Computed values

cubic MnNi3Se4 in P-43m, no. 215
functional: optB86b-vdW
remark: doubtful: the average over energy may be far from the value at the Fermi level itself, and can even change the other way
mean density of states in a window of roughly ±0.4 eV centred on E_F: 0.651 states/eV per atom

(110)-oriented monoclinic Li3O4Sb surface in P2/c, no. 13, 7.6 Å film
functional: DFT-LDA
specific surface energy: 1.89 J/m2